DFT results

When the (11-20) surface of Sc3C (R-3m) (8.2 Å film) is calculated with HISS (remark: doubtful: it includes the strain energy of another functional's geometry), the specific surface energy is 1.64 J m-2.
We ran r²SCAN+D3(BJ) on Ag$_{2}$HgGeSe$_{4}$ (No. 121) and found that its theoretical bandgap energy is 0.00 eV.
We ran mBEEF on Cl substituting for O in CuSO4 (P-42c) (1 in 16) and found that its near-Fermi-level density of states (DOS, window half-width ≈ 0.4 eV) is 0.135 states/eV per atom, its spin polarisation in the vicinity of the Fermi level is -94.72 %, its total spin moment m$_{s}$ of the cell is 3 μB and its highest spin magnetic moment among all atomic sites is 0.646 μB.
We ran EAM (force field) on the (010) surface plane of intermetallic Fe$_{2}$PtNi$_{4}$ (No. 8) (6.4 Å slab) and found that its specific surface energy is 2.27 J m-2.